First-principles data

At the PBE level, a sheet of W3S4Se2 shows a theoretical smallest valence-to-conduction band gap at the same k-point of 1.920 eV. In experiments on ZnTe (P63mc), a = 4.31, c = 7.09 Å (wurtzite, 298 K). In experiments on ZnTe (F-43m), the density is 5.54 g/cm³ (286 K). According to PBEsol, hexagonal zinc telluride (P6₃mc) has an a of 4.283 Å, a unit cell dimension c of 7.048 Å, a ρ of 5.724 g/cc and a mean NN distance of 2.628 Å. According to PET-OMat-S (machine-learned potential), Au₁₀InBi (C2) ((100) biaxial strain, ε = -1.5%) has an energy difference ΔE with respect to the unstrained lattice of 2.214 meV per atom and a direction-averaged in-plane stress σip (positive for tension) of -1.282 GPa. At the PBE level, antifluorite sodium telluride shows an εs of 8. At the PBE level, Nb₄CN₃ (C2/m) (C2/m ordering) shows a DOS within ~0.4 eV of EF of 0.332 states/eV per atom and an energy relative to the ordered Pmm2 structure of -3.030 meV per atom. At the PBE level, CsBa₂AsCl₂ (P6̄m2) shows a me* of 0.33 mₑ. According to HSE06, BeZn₃Te₄ (P3m1) has a theoretical smallest valence-to-conduction band gap at the same k-point of 2.543 eV. In the lab, WS2 (P63/mmc) shows a band gap of 1.35 eV (layer-type). At the GW (G0W0@PBE) level, WS2 (P63/mmc) shows a theoretical electronic band gap of 1.3 eV.